[PBEsol ΔSCF on r²SCAN+rVV10 geometries] α-cristobalite SiO2(101) with 4.9 Q³ silanols/nm², C atom (in C2H7NOSb; bonded to 3 H and N; C-N 1.47 Å) of the adsorbed product of the step O-Sb(NMe2)2* + H2O → O-Sb(NMe2)(OH)* + HNMe2 (earlier: Sb(NMe2)3 binds at O-H and loses NMe2 as HNMe2), coverage 0.61 per nm² (remark: not checked against measurements; the product may have lower forms; less sure, as electrons probably drifted into a level that the hole pulls down): core-level C 1s binding-energy shift (relative to C bonded to 3 H and N in gaseous Sb(NMe2)3) = 1.00 eV
[r²SCAN on r²SCAN+rVV10 geometries] clean (110) surface of molybdenum, surface Mo atom (bonded to 10 Mo, and to Br and Ti of the adsorbate; 0.1 Å above the adsorbate-free surface's top heavy atom; one of 2 alike) beside intact adsorbed TiBr4, coverage 0.89 per nm² (remark: partly dissociated, with a bond stretched by over 18%; at best metastable, as a reacted form is lower): atoms-in-molecules (AIM) charge on Mo in the ground state = 0.14 e, Bader charge of Mo with the core hole (hole charge included) = -0.30 e